DFT results

Within r2SCAN, Mg₂HgZn₅S₈ in P3m1 is found to have a lowest optical phonon frequency at Γ (imaginary shown as negative) of 20.88 1/cm.

2H-aluminum phosphide (-0.8% biaxial strain in the (0001) plane) was studied in AM05, where its volume equals 20 Å^3/atom.

Within HSE06, stannite-type CuZn₂GaSe₄ is found to have a calculated bandgap of 1.8 eV.

Within PBEsol, Pt2Mo-type MoNi₂ in Immm is found to have a formation energy per atom of -0.1 eV per atom.

When unstrained Sc2O3 (monoclinic, C2/m) is measured, the density is 4.163 g/cm³. Within r2SCAN, B-type scandium oxide in C2/m (-0.75% uniaxial strain along [001]) is found to have a unit-cell parameter a of 13.28 Å, a lattice parameter b of 3.195 Å, a c lattice constant of 7.936 Å, a mass density of 4.149 g/cm3, a mean distance to the closest neighbouring atom of 2.070 Å and a minimum first-shell distance around O of 2.030 Å.

Within LDA, NaCdCl₃ in Pm3̄m is found to have a hole eff. mass (directional harmonic avg.) of 0.505 mₑ.

Mg₂NiAg in Fm3̄m was studied in PET-OMAD-S (machine-learned potential) (remark: without LO-TO splitting), where its ω_max(Γ) equals 283 1/cm.

Within r2SCAN, ZrTi₂Ru in P4mm is found to have a formation energy per atom of -0.3 eV per atom.